When FeCo3Pd (space group P-1, No. 2) is calculated with r²SCAN, the magnetic moment per atom is 1.73 Bohr magnetons per atom.
We ran BEEF-vdW on MnB4 (space group Immm, No. 71) (collinear up-up-down state) and found that its magnetic moment per atom is 0.04 Bohr magnetons per atom.
When FeIr3 (space group Pm-3m, No. 221) (-1.6% uniaxial strain parallel to [001]) is calculated with BEEF-vdW, the magnetic moment per atom is 0.00 Bohr magnetons per atom.
We ran r²SCAN on RuFe2ZnC (space group P4/mmm, No. 123) and found that its magnetic moment per atom is 0.94 Bohr magnetons per atom.
We ran PBEsol on Co2Cu2Ni (space group P-1, No. 2) (P-1 configuration, 61% heteroatomic pairs) and found that its magnetic moment per atom is 0.76 Bohr magnetons per atom.
When W5Mn3 (space group I4/mmm, No. 139) is calculated with MS-B86bl, the magnetic moment per atom is 0.08 Bohr magnetons per atom.
When NpRh2Si2 (space group I4/mmm) is calculated with r²SCAN, the magnetic moment per atom is 0.86 Bohr magnetons per atom.
We ran HSE06 on Mn2Co3Pt2Ni (space group I-4m2, No. 119) and found that its magnetic moment per atom is 1.85 Bohr magnetons per atom.
We ran WC on Fe3Zn (space group Fm-3m, No. 225) and found that its magnetic moment per atom is 1.67 Bohr magnetons per atom.
When CoNi2Cu5 (space group C2/m) is calculated with MGGAC, the magnetic moment per atom is 0.31 Bohr magnetons per atom.
We ran B3PW91 on LiNdSe2 (space group R-3m) and found that its magnetic moment per atom is 0.75 Bohr magnetons per atom.
We ran PBEsol on MnFeCo16 (space group C2/m, No. 12) and found that its magnetic moment per atom is 1.72 Bohr magnetons per atom.
We ran PBEsol on FeCo4Pt (space group P6/mmm, No. 191) (+1.5% [0001]/[11-20] shear strain) and found that its magnetic moment per atom is 1.62 Bohr magnetons per atom.
We ran r²SCAN on Fe2Se3O12 (space group P21/c, No. 14) (remark: not the ground state) and found that its magnetic moment per atom is 0.59 Bohr magnetons per atom.
We ran r²SCAN on Co2InAg3Ru4 (space group Amm2, No. 38) and found that its magnetic moment per atom is 1.04 Bohr magnetons per atom.
When Fe2Sb3 (space group R-3c, No. 167) (+1.5% biaxial strain parallel to (0001), zero out-of-plane strain) is calculated with rVV10, the magnetic moment per atom is 0.30 Bohr magnetons per atom.